Calculated properties

Formula & Space group & System & Functional & Remark & Result & expt. \\
\hline
marcasite iron disulphide & Pnnm & (001) in-plane biaxial strain of +1.5% & GGA-PBE & doubtful & orientationally averaged electronic relative permittivity ε$_{r}$,∞ 21.39; direction-averaged n(0) 4.625 & unstrained FeS2 (Pa-3): electronic permittivity = 21.32 (infrared reflectivity oscillator fit); unstrained FeS2 (pyrite type, Pa-3): refractive index = 2.5 (at 496 nm) \\
Ni4HfZrSi4 & Cmmm & +0.5% uniaxial strain along [010] & rSCAN & - & density of states N(E) averaged over approximately E$_{F}$ ± 0.2 eV 0.508 states/eV per atom & - \\
scandium orthoaluminate (ScAlO$_{3}$) & R3c & (0001) in-plane biaxial strain of +1.6% & LDA & - & a 5.106 angstrom; cell length c 12.85 angstrom; ρ$_{calc}$ 4.120 g/cm3; mean nearest-neighbor separation 1.914 angstrom; minimum first-shell distance around O 1.878 angstrom; distance from O to its farthest first-shell neighbor 2.187 angstrom & unstrained ScAlO3 (perovskite, Pnma): density = 4.28 g/cm³ \\
Cu$_{3}$Fe & P4/mmm & - & GGA-PBE & - & density of states N(E) averaged over approximately E$_{F}$ ± 0.4 eV 1.006 states/eV per atom; maximum site-projected spin moment 2.691 Bohr magnetons & - \\
Ba$_{2}$SbVO$_{6}$ & Fm$\bar{3}$m & - & LAK & doubtful: it includes the strain energy of another functional's geometry & E$_{f}$ -2.63 eV per atom & - \\
InGaS2 & P-6m2 & - & optB88-vdW & - & E$_{f}$ -0.73 eV per atom & - \\
AlGa$_{3}$N$_{4}$ & P3m1 & shear strain of +1.2% between the [0001] and [1$\bar{1}$00] directions & GGA-PBEsol & - & E(ε) − E(0) 0.468 meV atom⁻¹; shear stress 1.133 GPa & - \\
TiGeO$_{4}$ & Cmmm & (001) in-plane biaxial strain of -0.8% & GGA-PBE & - & a 6.426 angstrom; unit cell dimension b 6.453 angstrom; cell length c 2.934 angstrom; ρ$_{calc}$ 5.036 g/cm3; mean nearest-neighbor separation 1.927 angstrom; minimum first-shell distance around Ti 1.946 angstrom & - \\